Crystal  Symmetry  System  Method  Remark  Result
InGaZnO4  P2/m  Zn on In's site, Ga and Zn ordered in rows, charge +1, spin 1, on the In site with 6 O at a mean 2.19 Å, about Cs symmetry, nucleus: O with 2 Zn at 2.06 to 2.09 Å and 2 In at 2.19 to 2.24 Å, with the most spin, mean of 2 alike  PBEsol on HSE06 geometries  -  isotropic part of the ¹⁷O hyperfine tensor -7.29 MHz; anisotropic ¹⁷O hyperfine coupling constant b (A∥ = a + 2b) -17.8 MHz; ¹⁷O nuclear quadrupole coupling e²Qq/h -3.88 MHz; atomic spin population (Voronoi partitioning) 0.261 electrons
amorphous In-Ga-Zn oxide (In:Ga:Zn = 2:1:1)  -  H atom (of a hydroxyl; nearest O at 1.007 and 1.59 Å; its O has Zn at 2.10 Å (which has 4 O), In at 2.21 Å (5 O), In at 2.28 Å (5 O)) at interstitial H (charge +1; as a hydroxyl; nearest metals Ga at 2.5 Å, Zn at 2.6 Å, In at 2.7 Å, Zn at 2.8 Å and In at 3.0 Å)  HSE06 on r2SCAN geometries  such values missed their lab check, which had only other elements; a learned potential made the glass; includes a lasting rearrangement of the glass  quadrupolar coupling C_Q(²H) 0.177 MHz; quadrupolar asymmetry parameter ηQ 0.11
IrHF5(ads) → IrF5(ads) + H(ads) on IrAl(110) with mixed Al/Ir termination  -  -  rev-vdW-DF2  this method missed its lab check  forward barrier Ea,fwd, referenced to the adsorbed reactant 0.03 eV
α-quartz SiO2  P3_221, no. 154  complex formed by interstitial O and Ge incorporated on the Si sublattice, charge +1, spin 1/2, about C1 symmetry, nucleus: Si with 4 O at 1.61 to 1.64 Å, 3.22 Å from the atom with the most spin  PBEsol on HSE06 geometries  -  atomic spin population (Voronoi partitioning) 0.000 electrons
isolated neutral He–Rb atom pair  -  lowest state found, a positive value means Rb is the positive end of the dipole  scalar-relativistic r2SCAN  -  μ at 0.3 Å separation 0.84 D; μ at 0.35 Å separation 0.83 D; μ at 0.4 Å separation 0.59 D; μ at 0.45 Å separation 0.36 D; μ at 0.5 Å separation 0.35 D; μ at 0.6 Å separation 0.92 D
adsorbate-free W (110) facet  -  Cl atom (bonded to Hf) of intact adsorbed HfCl4, coverage 0.88 × 10¹⁴ cm⁻²  RPBE ΔSCF on r2SCAN+rVV10 geometries  its lab check passed, but had no case like this; a charge-transfer final state, so the main line may lie higher  chlorine 2p3/2 electron binding energy below the Fermi level after calibration against a single experimental peak 198.31 eV
Al impurity at the (21-31) twin boundary of hcp Ru  -  solute on the Ru site 1.3 Å away from the interface plane, boundary area of 0.93 nm² per solute atom  r2SCAN  this method missed its lab check  solute binding energy relative to a substitutional site in bulk Ru, negative if bound -0.55 eV
gas-phase reaction Al(CH3CH(CH2)CH3)2(Me-amd) → Al(CH3CH(CH2)CH3)(Me-amd)(CH3) + CH3CHCH2  -  Me-amd: N,N'-dimethylacetamidinate  PBE0-D3(BJ)  the same calculation in ωB97M-V missed its lab check on main-group barriers  activation enthalpy at 298 K (one step) 215.6 kJ mol⁻¹; entropy of activation at 298 K and 1 bar for a single step -8 J/(mol K)
reactant complex (RC) for the insertion reaction TiF4 + SiF2 → Ti(SiF3)F3 in the gas phase  -  spin singlet  PBE0-D3(BJ)//ωB97X-D3(BJ)  not checked against measurements  relative enthalpy at 298 K (vs. separated reactants) -21.2 kJ mol⁻¹
aqueous [HfCl5(H2O)]⁻  -  octahedral, singlet  B3LYP-D4/C-PCM with no outer waters  -  minimum Hf–Cl bond length 2.427 Å; largest hafnium–chlorine bond distance 2.482 Å; distance between hafnium and the coordinated water oxygen 2.265 Å
O vacancy with added Cl near the amorphous HfO2/amorphous In3GaZn2O8 interface  -  0.5 Å from interface 1 on the amorphous In3GaZn2O8 side  HSE06  one site in one model; a lower structure may be missing; not checked against measurements  passivation reaction energy referenced to Cl2 molecules, with the Fermi level at mid-gap of amorphous In3GaZn2O8 (negative = exothermic) -1.14 eV; ΔE_pass for HCl → passivated defect + 1/2 H2, EF at midgap of a-In3GaZn2O8 (negative = exothermic) -0.16 eV
diamond cubic Si  -  substitutional Ag impurity, total magnetic moment 1 μB for q = 0 and 2 μB for q = -1  r2SCAN  the spin is unsure  generalized coordinate change ΔQ, charge states 0/-1 1.34 amu^½ Å; maximum atomic displacement between charge states 0 and -1 0.09 Å
the reaction Co(CO)4* → Co(CO)3* + CO* on Al/Co-terminated CoAl(110)  -  -  harmonic transition-state theory on optB88-vdW//rev-vdW-DF2  the same calculation in rev-vdW-DF2 missed its lab check on barriers; it probably has a faster way to split; no saddle, as the path falls straight to the products  log10 of the forward rate constant in s⁻¹ at 200 °C 11.7; log10 of the forward rate constant in s⁻¹ at 300 °C 11.9; log10 of the forward rate constant in s⁻¹ at 400 °C 12.0; log10 of the reverse rate coefficient in s⁻¹ per surface site at 300 °C, for unit coverages of the reacting species 4.3; log10 of the reaction probability per gas-surface collision at 300 °C 0.0
amorphous In-Ga oxide (In:Ga = 1:2)  -  O atom (bonded to 2 In and 1 Ga; 3.23 Å from the defect) at an O vacancy (charge 0; the missing O was bonded to 4 In; nearest metals In at 1.9 Å, In at 2.1 Å, In at 2.2 Å, Ga at 3.3 Å and In at 3.6 Å)  HSE06 on r2SCAN geometries  such values missed their lab check; a learned potential made the glass  ¹⁷O quadrupole coupling C_Q (eQV_zz/h) 5.40 MHz
the gas-phase reaction NCCHO → HCN + CO  -  -  ωB97M-V//PBE0-D3(BJ)  not checked against measurements  ΔrH(298 K) -30.2 kJ mol⁻¹
NiSi2/AlN/NiSi2 stack in short circuit ((0001)-oriented wurtzite film, Si-terminated (111) electrodes)  -  ferroelectric thickness 8 cation layers, mismatch strain applied to fluorite-phase NiSi2, abrupt junctions, one domain  PBEsol with a finer k-mesh on r2SCAN+rVV10 geometries  the same calculation in HSE06 missed its lab check; the electrode is strained by up to 5.8%; an electrode reconstructed  Schottky barrier for electrons ΦBn (P away from the contact) 1.49 eV; electron SBH at the interface on the head side of the polarization vector 2.35 eV; hole injection barrier at the electrode from which the polarization points away 2.75 eV; hole Schottky barrier height with polarization pointing toward the interface 1.90 eV
interstitial H near the interface of SiO2 on Si(001) under 1.5% biaxial tension  -  5.5 Å into the amorphous SiO2 from interface 1, bonded to 1 O at charge +1, bonded to 1 Si at charge -1  HSE06  one site in one model  spin-only total magnetic moment of the supercell, charge state 0 1 μ_B; IAO-based partial atomic charge on H at total charge 0 0.01 e; maximum Hirshfeld spin moment on a single atom (H), charge state 0 0.75 μ_B
process e⁻ + Sc(SiH3)3 → Sc(SiH3)2 + SiH3⁻ (dissociative attachment, gas phase)  -  -  PBE0-D3(BJ)//ωB97X-D3(BJ)  not checked against measurements; an electronic state is unsure  Eth (thermochemical, 0 K) 0.89 eV
Ti2ReB2  P4/mbm  r2SCAN structure  r2SCAN + spin-orbit coupling + Boltzmann transport with a constant relaxation time  the same calculation in r2SCAN missed its lab check on Hall coefficients for a constant mean free path; a component's sign depends on the scattering that is assumed; so anisotropic that a polycrystal's value can lie far from the mean  ordinary Hall coefficient R0 at 295 K in a weak field parallel to a (negative for electron-like carriers) 1.24 ×10⁻¹⁰ m³/C; ordinary weak-field Hall coefficient at 295 K with the field along the c axis (negative for electron-like carriers) 1.68 ×10⁻¹⁰ m³/C; direction-averaged ordinary low-field Hall coefficient RH at 295 K (negative for electrons) 1.39 ×10⁻¹⁰ m³/C
reaction Zr(N(CH3)2)4* → Zr(N(CH3)2)3* + N(CH3)2* on Si-terminated ZrSi2(021) (axes c < a < b)  -  -  harmonic transition-state theory on rev-vdW-DF2  this method missed its lab check on barriers  log10 of the forward rate constant in s⁻¹ at 200 °C 9.7; log10 of the forward rate constant in s⁻¹ at 300 °C 10.3; log10 of the forward rate constant in s⁻¹ at 400 °C 10.7; log10 of the reverse rate coefficient in s⁻¹ per surface site at 300 °C, for unit coverages of the reacting species 1.0; log10 of the reaction probability per gas-surface collision at 300 °C 0.0
amorphous indium gallium zinc oxide with an atomic ratio of In:Ga:Zn = 1:3:2  -  Ga atom (bonded to 4 O; 2.53 Å from the defect) at an O vacancy (charge +2; the missing O was bonded to 1 In, 1 Ga and 1 Zn; nearest metals In at 2.2 Å, Ga at 2.5 Å, Zn at 2.7 Å, Zn at 3.0 Å and Ga at 3.8 Å)  r2SCAN  not checked against measurements; a learned potential made the glass; includes a lasting rearrangement of the glass; without the cell's charged background, about 0.2 eV higher per unit of positive charge; with the core hole its sign may differ  initial-state contribution to the Ga 1s binding energy shift from the average over Ga atoms in the defect-free film 0.57 eV; Ga 1s binding energy shift in the initial-state approximation, relative to the same atom without the defect 0.33 eV
rocksalt-structured AlN with substitutional In at a cation fraction of 50%  -  zero pressure, one Al24In24N48 SQS  r2SCAN+rVV10  -  V per cation 21.26 Å³
Mo  Im-3m, no. 229  unsupported Ø 1.01 nm nanowire with [100] axial orientation, made, 16 atoms per unit cell  PBEsol + non-self-consistent spin-orbit coupling on rescaled r2SCAN geometries  -  density of states at the Fermi level 0.999 states/(eV atom)
thermal ALD of Ir on Ir(111) using IrCl(CO)3 and H2  -  doses: 10 Pa for 2 s then 100 Pa for 10 s, with 5 s purges  a mean-field microkinetic model on rev-vdW-DF2 (worse than guessing on published processes)  this model missed its lab check; the model has no sink for the precursor's carbon, so any that stays limits growth; unlimited, CVD-like growth from an endless supply of gas  net GPC (Ir, 300 °C) 46 atoms/nm²; net GPC (Ir, 400 °C) 2200 atoms/nm²